formula & symmetry & functional & result \\
\hline
Ta2BSe2 & P-3m1 & r2SCAN+rVV10 & density ρ 9.81 g/cm³; energy above the convex hull of competing phases 12 meV atom⁻¹; cohesive energy of the solid 6.54 eV per atom; DOS(E_F) 0.31 per eV per atom \\
CeCu2Li2Si2 & R-3m & r2SCAN+rVV10 & formation energy from the elements -0.41 eV per atom \\